Computed values

According to r2SCAN, S(O) in ordered Hf0.5Zr0.5O2 in Pc, no. 7 (polar orthorhombic phase, Hf and Zr in alternate (001) planes, charge -1, at a 3-fold site of O, C1 symmetry, atom: the defect's S, with 2 Zr, 2 Hf and 5 O as neighbours) has a largest wavenumber from the one-atom partial Hessian (rest of the lattice frozen) of 490 cm⁻¹, a second-highest vibrational wavenumber from the single-atom partial Hessian (all other atoms frozen) of 376 cm⁻¹ and a lowest vibrational wavenumber from the single-atom partial Hessian (all other atoms frozen) of 224 cm⁻¹.
At the RPBE at r2SCAN's lattice level, the (Mg(Al) + Si(Al)) complex in wurtzite AlN in P63mc, no. 186 (charge +1, C1 symmetry, atom: the defect's Si, with 4 N as neighbours) shows a largest wavenumber from the one-atom partial Hessian (rest of the lattice frozen) of 578 cm⁻¹.
At the r2SCAN level, N on O's site next to Y on Zr's site in monoclinic ZrO2 in P21/c (charge +1, at a 3-fold site of O, C1 symmetry, atom: the defect's N, with 1 O, 2 Zr and 1 Y as neighbours) shows a largest wavenumber from the one-atom partial Hessian (rest of the lattice frozen) of 760 cm⁻¹, a second-highest vibrational wavenumber from the single-atom partial Hessian (all other atoms frozen) of 566 cm⁻¹ and a lowest vibrational wavenumber from the single-atom partial Hessian (all other atoms frozen) of 328 cm⁻¹.
According to PBEsol at r2SCAN's lattice, N on C's site next to Sn on C's site in C in Fd-3m (charge 0, Cs symmetry, atom: the defect's N, with 2 C and 1 Sn as neighbours) has a largest wavenumber from the one-atom partial Hessian (rest of the lattice frozen) of 1036 cm⁻¹.
According to r2SCAN, the (B(Si) + Mg(Si)) complex in 4H-SiC (4H polytype, charge -1, C1 symmetry, atom: the defect's B, with 4 C as neighbours) (remark: the ground state's spin is unsure) has a largest wavenumber from the one-atom partial Hessian (rest of the lattice frozen) of 670 cm⁻¹, a second-highest vibrational wavenumber from the single-atom partial Hessian (all other atoms frozen) of 612 cm⁻¹ and a lowest vibrational wavenumber from the single-atom partial Hessian (all other atoms frozen) of 531 cm⁻¹.
According to r2SCAN, Be on Ga's site next to interstitial H in zinc-blende GaSb in F-43m (charge 0, C3v symmetry, atom: the defect's H, with 1 Be and 1 Sb as neighbours) has a largest wavenumber from the one-atom partial Hessian (rest of the lattice frozen) of 1819 cm⁻¹.
According to r2SCAN, N on O's site next to Si on Ga's site in β-Ga2O3 in C2/m (charge 0, at a 4-fold site of O and a 4-fold site of Ga, Cs symmetry, atom: the defect's Si, with 3 O and 1 N as neighbours) has a largest wavenumber from the one-atom partial Hessian (rest of the lattice frozen) of 622 cm⁻¹, a second-highest vibrational wavenumber from the single-atom partial Hessian (all other atoms frozen) of 618 cm⁻¹ and a lowest vibrational wavenumber from the single-atom partial Hessian (all other atoms frozen) of 574 cm⁻¹.
At the r2SCAN level, H(i) in zinc blende GaP in F-43m, no. 216 (charge +1, C3v symmetry, atom: the defect's H, with 1 P and 1 Ga as neighbours) shows a largest wavenumber from the one-atom partial Hessian (rest of the lattice frozen) of 2354 cm⁻¹, a second-highest vibrational wavenumber from the single-atom partial Hessian (all other atoms frozen) of 356 cm⁻¹ and a lowest vibrational wavenumber from the single-atom partial Hessian (all other atoms frozen) of 354 cm⁻¹.
At the r2SCAN level, the (P(In) + P(In)) complex in ZB InP (charge +2, Cs symmetry, atom: the defect's P with the longer distance to its nearest P, with 4 P as neighbours) (remark: the defect has a further local mode, which wasn't calculated; further local modes may be missing; may depend on the cell's size and k-points) shows a largest wavenumber from the one-atom partial Hessian (rest of the lattice frozen) of 309 cm⁻¹, a second-highest vibrational wavenumber from the single-atom partial Hessian (all other atoms frozen) of 290 cm⁻¹ and a lowest vibrational wavenumber from the single-atom partial Hessian (all other atoms frozen) of 249 cm⁻¹.